First-principles data

We ran RPBE on rescaled r²SCAN geometries on brittle cleavage parallel to the (111) crystallographic plane of tantalum mononitride (Fm-3m, No. 225) (complementary Ta- and N-terminated surfaces, initial interplanar distance 1.27 Å at the cleavage plane) (remark: not checked against measurements; in r2SCAN the structure is unstable, or nearly so, even before it's strained; the slab has begun to turn into another phase) and found that its ideal work of separation W_sep to create two unrelaxed surfaces is 4.74 J/m².